First-principles data

AgCaCu$_4$ (131) surface (space group Cmmm, #65); r2SCAN; workfunction 3.8 eV
Nd$_4$PTe$_3$ (space group Cmmm, #65); r2SCAN; density 6.71 g/cm³; decomposition energy (negative if stable) 12 meV/atom; density of states at the Fermi energy 0.39 per eV per atom
Mo$_2$NiP (space group I$\bar{4}$2m, #121); r2SCAN; modulus of rigidity 50 GPa; Young's modulus 141 GPa
Ge$_3$Sr$_5$ (112) surface (space group I4/mcm, #140); r2SCAN (remark: on (112), with the saddle 0.13 eV below the gas); dissociative adsorption barrier of gas-phase H$_2$ (r2SCAN) 0 eV
Zn2TiO4 (space group P4322), (110) surface; r2SCAN; surface formation energy 1.1 J/m2
CoFeSiTi (space group F$\bar{4}$3m, #216); r2SCAN; compression modulus 210 GPa
GaMnV$_6$ (100) surface (space group Pm$\bar{3}$, #200); r2SCAN; r2SCAN-calculated hydrogen adsorption energy ΔE_H -0.99 eV; r2SCAN-calculated sulfur adsorption energy ΔE_S -3.45 eV; r²SCAN adsorption energy difference ΔE_H* − ΔE_S* 2.46 eV
tetragonal mercury oxide (213) surface; r2SCAN; ionization potential (IP) 6.0 eV
Pd$_2$SrY (001) surface (space group P2$_1$/m, #11); r2SCAN+rVV10; workfunction 2.2 eV
As$_4$Ga$_2$MgSn (100) surface (space group I$\bar{4}$, #82); r2SCAN; surface formation energy 0.8 J/m2
GaGe$_2$NdO$_7$ (space group P2$_1$/c, #14); r2SCAN+rVV10; heat of formation -2.4 eV per atom
ScCo2Ga3 (space group Cmcm); r2SCAN+rVV10; density 7.13 g/cm³; decomposition energy (negative if stable) 77 meV/atom; crystal binding energy relative to isolated atoms 4.24 eV per atom; density of states at the Fermi energy 0.47 per eV per atom
Mg$_8$Tl (411) surface (space group I4/mmm, #139); r2SCAN; workfunction 3.7 eV
SbYZr (space group I4/mmm, #139); PBEsol; density 6.86 g/cm³; decomposition energy (negative if stable) -18 meV/atom; density of states at the Fermi energy 0.92 per eV per atom
CaLa$_4$N$_4$ (space group I4/m, #87); r2SCAN+rVV10; heat of formation -1.4 eV per atom
MoO$_6$W (space group Amm2, #38); HSE06; calculated band-gap energy 2.9 eV